DFT results

Within HSE, orthorhombic ordered IrRh2Al1.5Ga1.5 in No. 47 (SL with (m, n) = (1, 1)) is found to have an enthalpy of formation of -1.06 eV/atom. tetragonal AgAuIn4 in No. 127 (SL with (m, n) = (2, 2)) was studied in PET-MAD-S 1.6 (machine-learned potential), where its enthalpy of formation equals -0.10 eV/atom. rhombohedral NbS2H in No. 160 was studied in RPA@r2SCAN, where its enthalpy of formation equals -0.99 eV/atom. Within r²SCAN, tetragonal LaScAl2O6 in No. 123 (SL with (m, n) = (1, 1)) is found to have an enthalpy of formation of -3.44 eV/atom. Within r²SCAN, LiCuSiS3 in P1 (2 + 2 superlattice) (remark: doubtful: it includes the strain energy of another functional's geometry) is found to have an enthalpy of formation of -0.88 eV/atom. Within TM, Sc2AuTl in P4/mmm (remark: doubtful: it includes the strain energy of another functional's geometry) is found to have an enthalpy of formation of -0.53 eV/atom. L12 VCo3 was studied in r²SCAN, where its enthalpy of formation equals -0.02 eV/atom. orthorhombic CaPb2Se3 in No. 71 was studied in HSE, where its enthalpy of formation equals -1.14 eV/atom. Within SCAN, trigonal VMoWSi3C6 in No. 156 (SL with (m, n) = (2, 2)) (remark: doubtful: it includes the strain energy of another functional's geometry) is found to have an enthalpy of formation of 0.16 eV/atom. Within GGA-PBEsol, L12 TiIr3 in Pm-3m is found to have an enthalpy of formation of -0.73 eV/atom. Within r2SCAN-L, orthorhombic LaPdGa2 in No. 63 (remark: doubtful: it includes the strain energy of another functional's geometry) is found to have an enthalpy of formation of -0.80 eV/atom. cubic W3Ge in No. 223 was studied in r2SCAN-L (remark: doubtful: it includes the strain energy of another functional's geometry), where its enthalpy of formation equals 0.22 eV/atom. tetragonal TiCo2Rh in No. 123 was studied in TM (remark: doubtful: it includes the strain energy of another functional's geometry), where its enthalpy of formation equals -0.34 eV/atom. Within HSE, CsScO2 in R-3m is found to have an enthalpy of formation of -2.64 eV/atom. Within HSE, 2H-AgGaO2 in No. 194 is found to have an enthalpy of formation of -1.32 eV/atom. monoclinic CrTi2HfC4 in No. 8 was studied in GGA-PBEsol, where its enthalpy of formation equals -0.63 eV/atom. Within r2SCAN+SOC, Ba8PbGeP2 in P4/mmm (1 + 1 superlattice) (remark: doubtful: it includes the strain energy of another functional's geometry) is found to have an enthalpy of formation of -0.84 eV/atom. tetragonal AuCu2S2 in No. 139 was studied in r²SCAN, where its enthalpy of formation equals -0.15 eV/atom. Hg3ZnSeSTe2 in P3m1 (1 + 1 superlattice) was studied in MACE-MPA-0+D3(BJ) (machine-learned potential), where its enthalpy of formation equals -0.21 eV/atom. Within r²SCAN, tetragonal TiCu2Al in No. 123 is found to have an enthalpy of formation of -0.24 eV/atom. Within PET-MAD-S 1.6 (machine-learned potential), orthorhombic Ag2AsPSe2 in No. 31 (SL with (m, n) = (2, 2)) is found to have an enthalpy of formation of -0.08 eV/atom. Within SG4, B31 RhSi is found to have an enthalpy of formation of -0.93 eV/atom. When RhSi (P213) is measured, the formation enthalpy is -122.17 kJ/mol. tetragonal Li4AgAuSb2 in No. 115 (SL with (m, n) = (2, 2)) was studied in LDA, where its enthalpy of formation equals -0.52 eV/atom. monoclinic Ba2Sr2Hg3Ga in No. 6 (SL with (m, n) = (2, 2)) was studied in GGA-PBEsol, where its enthalpy of formation equals -0.49 eV/atom. tetragonal ordered Cr2As0.5P0.5 in No. 129 (SL with (m, n) = (2, 2)) was studied in GGA-PBEsol (remark: not the ground state), where its enthalpy of formation equals 0.12 eV/atom. trigonal BaMgPH in No. 156 was studied in GGA-PBEsol, where its enthalpy of formation equals -0.83 eV/atom. Within SevenNet-l3i5 (machine-learned potential), TiMoCu in P4/nmm is found to have an enthalpy of formation of -0.18 eV/atom. Within vdW-DF-cx, tetragonal La2Rh2B2CN in No. 99 (SL with (m, n) = (1, 1)) is found to have an enthalpy of formation of -0.91 eV/atom. Within r2SCAN+rVV10, antiperovskite Sr3SnO in No. 221 (remark: doubtful: it includes the strain energy of another functional's geometry) is found to have an enthalpy of formation of -1.76 eV/atom. Within HSE, tetragonal Hf2Zn in No. 139 is found to have an enthalpy of formation of -0.19 eV/atom. Within r²SCAN, tetragonal TaWCo8Cu2 in No. 115 (SL with (m, n) = (2, 2)) is found to have an enthalpy of formation of 0.09 eV/atom. tetragonal Sr2Pt6BC in No. 99 (SL with (m, n) = (1, 1)) was studied in PET-OMAD-S (machine-learned potential), where its enthalpy of formation equals -0.40 eV/atom.